Simulation summary

AuSnAs (space group C2)
functional: optB88-vdW
softest optical mode frequency at q = 0 (negative if unstable): 46.01 1/cm

WTiC2 (space group P31m)
functional: MACE-MPA-0 (machine-learned potential)
softest optical mode frequency at q = 0 (negative if unstable): 83.51 1/cm

Cu2O3 (space group Fdd2)
functional: SevenNet-l3i5 (machine-learned potential)
softest optical mode frequency at q = 0 (negative if unstable): 108.9 1/cm

MnIr2Al4 (space group R-3m)
functional: PBEsol
softest optical mode frequency at q = 0 (negative if unstable): 84.21 1/cm

CoAg (space group P-3m1)
functional: EAM (force field)
softest optical mode frequency at q = 0 (negative if unstable): 61.65 1/cm

Pt6Ni2Al (space group C2/m)
functional: EAM (force field)
softest optical mode frequency at q = 0 (negative if unstable): 68.03 1/cm

Ba3Ti2O6 (space group I4/mmm)
functional: SevenNet-l3i5 (machine-learned potential)
softest optical mode frequency at q = 0 (negative if unstable): 64.74 1/cm

CrGaSe3 (space group P21/m)
functional: rVV10
softest optical mode frequency at q = 0 (negative if unstable): 35.38 1/cm

Au5Zn2Ga2 (space group C2/m)
functional: PBEsol
softest optical mode frequency at q = 0 (negative if unstable): 34.66 1/cm

Pt5Cu (space group C2/m)
functional: MACE-MPA-0 (machine-learned potential)
softest optical mode frequency at q = 0 (negative if unstable): 74.86 1/cm

Mg2PbF6 (space group P-31m)
functional: SevenNet-0+D3(BJ) (machine-learned potential)
softest optical mode frequency at q = 0 (negative if unstable): 84.07 1/cm

Ni2As (space group Fm-3m)
functional: SOGGA
softest optical mode frequency at q = 0 (negative if unstable): 211.1 1/cm

MgYAl4 (space group Immm)
functional: PET-OMAD-S (machine-learned potential)
softest optical mode frequency at q = 0 (negative if unstable): 34.40 1/cm

Ru2Co2CuAl5 (space group P4/mmm)
functional: PBEsol
softest optical mode frequency at q = 0 (negative if unstable): 86.84 1/cm

CdHg2Zn2Se5 (space group R3m)
functional: Stillinger-Weber (force field)
softest optical mode frequency at q = 0 (negative if unstable): 29.96 1/cm

Ba2Sn3O8 (space group C2/m)
functional: MACE-MPA-0 (machine-learned potential)
softest optical mode frequency at q = 0 (negative if unstable): 89.42 1/cm

CrGe2 (space group Pnma)
functional: PBEsol
softest optical mode frequency at q = 0 (negative if unstable): 110.7 1/cm

CuAl2Se3I (space group Cm)
functional: PET-OMat-S+D3(BJ) (machine-learned potential)
softest optical mode frequency at q = 0 (negative if unstable): 39.71 1/cm

Mn2Co (space group I41/amd)
functional: MEAM (force field)
remark: not the ground state
softest optical mode frequency at q = 0 (negative if unstable): 79.73 1/cm

Pt6AuCu5 (space group Immm)
functional: EAM (force field)
softest optical mode frequency at q = 0 (negative if unstable): 60.72 1/cm

V3W5 (space group P4/mmm)
functional: MACE-MPA-0 (machine-learned potential)
softest optical mode frequency at q = 0 (negative if unstable): 59.46 1/cm

BiIn3Se6 (space group P21/m)
functional: MACE-MPA-0+D3(BJ) (machine-learned potential)
softest optical mode frequency at q = 0 (negative if unstable): 21.51 1/cm

YPdBC (space group P4/nmm)
functional: PBEsol
softest optical mode frequency at q = 0 (negative if unstable): 96.52 1/cm

Cd4HgSTe4 (space group R3m)
functional: PBEsol
softest optical mode frequency at q = 0 (negative if unstable): 18.57 1/cm

Pd3Cu7 (space group C2/m)
functional: MEAM (force field)
softest optical mode frequency at q = 0 (negative if unstable): 82.81 1/cm

Zr5C4 (space group R-3m)
functional: PET-OMAD-S (machine-learned potential)
softest optical mode frequency at q = 0 (negative if unstable): 69.37 1/cm

Zr2NbAu (space group P4/mmm)
functional: MACE-MPA-0 (machine-learned potential)
softest optical mode frequency at q = 0 (negative if unstable): 92.42 1/cm

FePtNi (space group C2)
functional: EAM (force field)
softest optical mode frequency at q = 0 (negative if unstable): 71.19 1/cm

MgHfNi2Bi2 (space group I-42d)
functional: r²SCAN
softest optical mode frequency at q = 0 (negative if unstable): 75.10 1/cm

Zr4FeAg (space group P4/mcc)
functional: PBEsol
softest optical mode frequency at q = 0 (negative if unstable): 71.48 1/cm

Ti6NO (space group P-31c)
functional: SevenNet-l3i5 (machine-learned potential)
softest optical mode frequency at q = 0 (negative if unstable): 100.5 1/cm

Ca2MgIn6 (space group P-3m1)
functional: PET-OMat-S (machine-learned potential)
softest optical mode frequency at q = 0 (negative if unstable): 30.21 1/cm